Calculations on substitutional sulfur on the oxygen site next to substitutional sulfur on the oxygen site (S_O–S_O) in α-quartz silicon dioxide (P3_221) with HSE06 (remark: at or just beyond a band edge in HSE06) yield a (0/−1) defect level above the top of the valence band of 7.94 eV and a (0/−1) defect level below the bottom of the conduction band of -0.15 eV.
Calculations on substitutional oxygen on the phosphorus site (O_P) in Al3CuP2Se2 (P-4m2) with r2SCAN with HSE06 band edges (remark: further charges may be stable) yield a (+1/−1) defect level above the top of the valence band of 1.23 eV and a (+1/−1) defect level below the bottom of the conduction band of 0.67 eV.
With r2SCAN with HSE06 band edges, we obtain for O vacancy in V2WO8 (Cm) (site 2a at 0.0 0 0.62) (remark: further charges may be stable) a (+2/+1) defect level above the top of the valence band of 2.40 eV and a (+2/+1) defect level below the bottom of the conduction band of 0.27 eV.
With DD-RSH-CAM, we obtain for a vacancy on the potassium sublattice (V_K) in CsKS3Zr (C2/c) a (+1/−1) defect level above the top of the valence band of 1.29 eV and a (+1/−1) defect level below the bottom of the conduction band of 2.72 eV.
Calculations on substitutional silicon on the aluminum site (Si_Al) in aluminum orthovanadate (I-4) with r2SCAN with HSE06 band edges (remark: further charges may be stable) yield a (+1/0) defect level above the top of the valence band of 3.71 eV and a (+1/0) defect level below the bottom of the conduction band of 1.30 eV.
With r2SCAN with HSE06 band edges, we obtain for a vacancy on the boron sublattice (V_B) in B2CaO6Si (R-3) a (−1/−2) defect level above the top of the valence band of 3.74 eV, a (−1/−2) defect level below the bottom of the conduction band of 4.11 eV, a (−2/−3) defect level above the top of the valence band of 4.23 eV and a (−2/−3) defect level below the bottom of the conduction band of 3.62 eV.
With r²SCAN, we obtain for substitutional zirconium on the aluminum site next to substitutional gallium on the aluminum site (Zr_Al–Ga_Al) in α-aluminium oxide (R-3c) a (+1/−1) defect level above the top of the valence band of 5.27 eV.
With r2SCAN with HSE06 band edges, we obtain for Mg on Cu's site in CaCuN (P42/mmc) (remark: further charges may be stable) a (+1/0) defect level above the top of the valence band of 1.37 eV and a (+1/0) defect level below the bottom of the conduction band of 0.01 eV.
Calculations on zinc on the selenium site (Zn_Se) in BeSe4Zn3 (P-43m) with HSE06 yield a (−1/−2) defect level above the top of the valence band of 2.93 eV and a (−1/−2) defect level below the bottom of the conduction band of 0.06 eV.
With r2SCAN with HSE06 band edges, we obtain for substitutional oxygen on the nitrogen site (O_N) in scandium carbodiimide (R-3c) a (+1/−1) defect level above the top of the valence band of 3.14 eV and a (+1/−1) defect level below the bottom of the conduction band of 1.52 eV.
Calculations on the sodium self-interstitial (Na_i) in H6NaRuY (F-43m) with HSE06 yield a (+1/0) defect level above the top of the valence band of 3.88 eV and a (+1/0) defect level below the bottom of the conduction band of 0.07 eV.
Calculations on a vacancy on the oxygen sublattice (V_O) in lanthanum oxytelluride (I4/mmm) with HSE06 (remark: further charges may be stable) yield a (+2/+1) defect level above the top of the valence band of 0.97 eV, a (+2/+1) defect level below the bottom of the conduction band of 1.81 eV, a (+1/0) defect level above the top of the valence band of 2.05 eV and a (+1/0) defect level below the bottom of the conduction band of 0.73 eV.
With DD-RSH-CAM, we obtain for N vacancy in Ga3AlN4 (P-43m) a (+3/+2) defect level above the top of the valence band of 0.87 eV, a (+3/+2) defect level below the bottom of the conduction band of 3.27 eV, a (+2/+1) defect level above the top of the valence band of 0.98 eV, a (+2/+1) defect level below the bottom of the conduction band of 3.16 eV, a (+1/0) defect level above the top of the valence band of 3.80 eV and a (+1/0) defect level below the bottom of the conduction band of 0.34 eV.
With HSE06, we obtain for substitutional vanadium on the lanthanum site in AuBaLaSe2Te (Cmcm) a (0/−1) defect level above the top of the valence band of 0.43 eV and a (0/−1) defect level below the bottom of the conduction band of 1.33 eV.
With DD-RSH-CAM, we obtain for O vacancy in Ba4PtTi2O10 (Cmce) (site 8f at 0 0.23 0.35) (remark: further charges may be stable) a (+2/+1) defect level above the top of the valence band of 3.01 eV, a (+2/+1) defect level below the bottom of the conduction band of 2.14 eV, a (+1/0) defect level above the top of the valence band of 3.28 eV and a (+1/0) defect level below the bottom of the conduction band of 1.88 eV.
Calculations on Hf on La's site next to Si on La's site in hexagonal La2O3 (P-3m1) with HSE06 (remark: the host may rearrange around Hf_La–Si_La(+4); the host may rearrange around Hf_La–Si_La(+5)) yield a (+5/+4) defect level above the top of the valence band of 0.37 eV and a (+5/+4) defect level below the bottom of the conduction band of 4.94 eV.
With r2SCAN+rVV10 with HSE06 band edges, we obtain for substitutional beryllium on the boron site (Be_B) in B2BaSe4 (Cc) (4a site at (0.08, 0.48, 0.91)) (remark: further charges may be stable) a (0/−1) defect level above the top of the valence band of 0.68 eV and a (0/−1) defect level below the bottom of the conduction band of 2.25 eV.
With HSE06, we obtain for substitutional nitrogen on the oxygen site next to substitutional indium on the tin site (N_O–In_Sn) in rutile stannic oxide (P4_2/mnm) a (+3/−1) defect level above the top of the valence band of 1.47 eV and a (+3/−1) defect level below the bottom of the conduction band of 1.37 eV.
Calculations on the tungsten self-interstitial (W_i) in N3ScW (R3c) with r2SCAN with HSE06 band edges (remark: further charges may be stable) yield a (+6/+4) defect level above the top of the valence band of 1.65 eV, a (+6/+4) defect level below the bottom of the conduction band of 0.79 eV, a (+4/+3) defect level above the top of the valence band of 2.40 eV, a (+4/+3) defect level below the bottom of the conduction band of 0.04 eV, a (+3/+2) defect level above the top of the valence band of 2.42 eV and a (+3/+2) defect level below the bottom of the conduction band of 0.02 eV.
With DD-RSH-CAM, we obtain for hydrogen in an interstitial position (H_i) in CaNb2O4 (Pbcm) a (+1/−1) defect level above the top of the valence band of 0.74 eV and a (+1/−1) defect level below the bottom of the conduction band of 1.51 eV.
With r2SCAN with HSE06 band edges, we obtain for a vacancy on the oxygen sublattice (V_O) in O9Si3SnSr (P-6c2) (6k site at (0.42, 0.29, 0.25)) (remark: further charges may be stable) a (+2/0) defect level above the top of the valence band of 2.53 eV and a (+2/0) defect level below the bottom of the conduction band of 3.20 eV.
With DD-RSH-CAM, we obtain for S vacancy in Zn5Te4S (Imm2) a (+2/0) defect level above the top of the valence band of 0.77 eV and a (+2/0) defect level below the bottom of the conduction band of 1.59 eV.
With r2SCAN with HSE06 band edges, we obtain for a vacancy on the nitrogen sublattice (V_N) in N2OSrW (P1) (1a site at (0.26, 0.71, 0.74)) (remark: further charges may be stable) a (+3/+2) defect level above the top of the valence band of 1.00 eV, a (+3/+2) defect level below the bottom of the conduction band of 0.40 eV, a (+2/+1) defect level above the top of the valence band of 1.02 eV, a (+2/+1) defect level below the bottom of the conduction band of 0.39 eV, a (+1/0) defect level above the top of the valence band of 1.40 eV and a (+1/0) defect level below the bottom of the conduction band of 0.00 eV.
Calculations on a vacancy on the oxygen sublattice (V_O) in L-antimony(III) oxide fluoride (Pnma) with DD-RSH-CAM (remark: further charges may be stable) yield a (+2/0) defect level above the top of the valence band of 3.13 eV and a (+2/0) defect level below the bottom of the conduction band of 2.10 eV.
Calculations on substitutional strontium on the silver site (Sr_Ag) in wurtz-kesterite Ag2CdS4Sn (2a site at (0, 0.16, 0)) with HSE06 yield a (+1/0) defect level above the top of the valence band of 1.56 eV and a (+1/0) defect level below the bottom of the conduction band of 0.02 eV.
With HSE06, we obtain for hydrogen in an interstitial position (H_i) in Ra2Se3Sr (P-3m1) a (+1/−1) defect level above the top of the valence band of 1.70 eV and a (+1/−1) defect level below the bottom of the conduction band of 1.26 eV.
Calculations on a vacancy on the calcium sublattice (V_Ca) in Ca3MgO4 (Cmmm) (2a site at (0, 0, 0)) with HSE06 (remark: further charges may be stable) yield a (+2/−2) defect level above the top of the valence band of 0.71 eV and a (+2/−2) defect level below the bottom of the conduction band of 4.90 eV.
With r2SCAN with HSE06 band edges, we obtain for arsenic in an interstitial position (As_i) in polar orthorhombic zirconium oxide (remark: further charges may be stable) a (+1/−3) defect level above the top of the valence band of 3.66 eV and a (+1/−3) defect level below the bottom of the conduction band of 1.83 eV.
With HSE06, we obtain for Fe on Sm's site in NaSmSe2 (R-3m) (remark: 4f levels left out) a (+1/0) defect level above the top of the valence band of 0.03 eV, a (+1/0) defect level below the bottom of the conduction band of 2.51 eV, a (0/−1) defect level above the top of the valence band of 0.98 eV and a (0/−1) defect level below the bottom of the conduction band of 1.56 eV.
Calculations on a vacancy on the sulfur sublattice (V_S) in P2S6Sr2 (P2_1/c) (on the 4e position, fractional coordinates 0.36, 0.5, 0.26) with DD-RSH-CAM yield a (+2/+1) defect level above the top of the valence band of 0.73 eV, a (+2/+1) defect level below the bottom of the conduction band of 4.36 eV, a (+1/0) defect level above the top of the valence band of 1.17 eV and a (+1/0) defect level below the bottom of the conduction band of 3.92 eV.
Calculations on a vacancy on the nitrogen sublattice (V_N) in Al2MgN4Si (I-42m) with HSE06 yield a (+3/+2) defect level above the top of the valence band of 0.64 eV, a (+3/+2) defect level below the bottom of the conduction band of 3.84 eV, a (+2/+1) defect level above the top of the valence band of 0.92 eV, a (+2/+1) defect level below the bottom of the conduction band of 3.56 eV, a (+1/0) defect level above the top of the valence band of 3.93 eV and a (+1/0) defect level below the bottom of the conduction band of 0.55 eV.
Calculations on P on N's site in AlN (F-43m) with r2SCAN with HSE06 band edges (remark: further charges may be stable) yield a (+1/0) defect level above the top of the valence band of 1.25 eV and a (+1/0) defect level below the bottom of the conduction band of 3.30 eV.